PBEsol run on Y2ScInN4 [R3m] finished: minimum optical phonon frequency ω_min at the Γ point (imaginary modes negative) = 91.70 1/cm, average high-frequency dielectric constant = 10.09, long-wavelength index of refraction (isotropic average) = 3.176
PBEsol run on orthorhombic perovskite barium titanate, -2.4% equibiaxial strain in (001) finished: minimum optical phonon frequency ω_min at the Γ point (imaginary modes negative) = 170.1 1/cm, average high-frequency dielectric constant = 6.061, long-wavelength index of refraction (isotropic average) = 2.462; vs measured: unstrained BaTiO3 (P4mm): electronic permittivity = 5.76 (square of refractive index); unstrained BaTiO3 (orthorhombic, Amm2): refractive index = 2.395 (at 589 nm, least principal value)
PBEsol run on TiW [Cmmm], sheared by +1.2% between the [010] and [100] axes finished: minimum optical phonon frequency ω_min at the Γ point (imaginary modes negative) = 153.5 1/cm
r²SCAN run on tetragonal strontium titanate [I4/mcm], +2% strain along the [001] axis, no transverse cell relaxation finished: minimum optical phonon frequency ω_min at the Γ point (imaginary modes negative) = -196.9 1/cm
SevenNet-l3i5 (machine-learned potential) run on GeSnO4 [Cmmm] finished: minimum optical phonon frequency ω_min at the Γ point (imaginary modes negative) = 122.5 1/cm
GFN1-xTB (tight binding) run on MoSSe [P-6m2], +4.5% shear strain between [11-20] and [1-100] finished: minimum optical phonon frequency ω_min at the Γ point (imaginary modes negative) = 17.99 1/cm
LDA run on B2NAs [P-6m2] finished: minimum optical phonon frequency ω_min at the Γ point (imaginary modes negative) = -309.0 1/cm
rigid-ion Morse (force field) run on MgZnO2 [P3m1], +2% equibiaxial strain in (0001) finished: minimum optical phonon frequency ω_min at the Γ point (imaginary modes negative) = 155.4 1/cm
PBE run on BaLaGaO4 [I4mm] finished: minimum optical phonon frequency ω_min at the Γ point (imaginary modes negative) = 59.35 1/cm
rev-vdW-DF2 run on ZnSnO2 [P21/m] finished: minimum optical phonon frequency ω_min at the Γ point (imaginary modes negative) = 63.35 1/cm
PET-OMAD-S (machine-learned potential) run on Cs3Ag3Bi2 [P-6m2] finished: minimum optical phonon frequency ω_min at the Γ point (imaginary modes negative) = -59.03 1/cm
PET-OMAD-S (machine-learned potential) run on BaMgBi2Sb2 [Cm] finished: minimum optical phonon frequency ω_min at the Γ point (imaginary modes negative) = 41.39 1/cm
MS2 run on platinum diselenide, 2D sheet finished: minimum optical phonon frequency ω_min at the Γ point (imaginary modes negative) = 182.7 1/cm
MACE-MPA-0 (machine-learned potential) run on 4H-silicon carbide, +2% strain along the [11-20] axis, no transverse cell relaxation finished: minimum optical phonon frequency ω_min at the Γ point (imaginary modes negative) = 186.6 1/cm
PET-OMat-S (machine-learned potential) run on Cs2NaCoF6 [Fm-3m] finished: minimum optical phonon frequency ω_min at the Γ point (imaginary modes negative) = 74.36 1/cm
PET-OMat-S (machine-learned potential) run on NiCoB2 [I-4m2] finished: minimum optical phonon frequency ω_min at the Γ point (imaginary modes negative) = 154.5 1/cm
PBEsol run on Mg2AgCd [Fm-3m], at 8 gigapascals finished: minimum optical phonon frequency ω_min at the Γ point (imaginary modes negative) = 102.5 1/cm
PET-MAD-S 1.6+D3(BJ) (machine-learned potential) run on YSc2InN4 [I4/mmm], sheared by +4.5% between the [110] and [001] axes finished: minimum optical phonon frequency ω_min at the Γ point (imaginary modes negative) = 160.2 1/cm
PBE run on WAl [P-6m2], on the lattice of TiAl finished: minimum optical phonon frequency ω_min at the Γ point (imaginary modes negative) = 152.3 1/cm
rev-vdW-DF2 run on beta-tin selenide finished: minimum optical phonon frequency ω_min at the Γ point (imaginary modes negative) = -44.79 1/cm
PET-OMAD-S (machine-learned potential) run on GeHfCSn [R3m] finished: minimum optical phonon frequency ω_min at the Γ point (imaginary modes negative) = -25.88 1/cm
PBEsol run on Mg2STe [P3m1], +2% equibiaxial strain in (0001) finished: minimum optical phonon frequency ω_min at the Γ point (imaginary modes negative) = 30.78 1/cm, average high-frequency dielectric constant = 5.096, long-wavelength index of refraction (isotropic average) = 2.257
MACE-MPA-0 (machine-learned potential) run on FePt2Au [P4/mmm] (remark: not the ground state) finished: minimum optical phonon frequency ω_min at the Γ point (imaginary modes negative) = 91.55 1/cm
PET-OMAD-S (machine-learned potential) run on YSc3Sb4 [R-3m] finished: minimum optical phonon frequency ω_min at the Γ point (imaginary modes negative) = 71.44 1/cm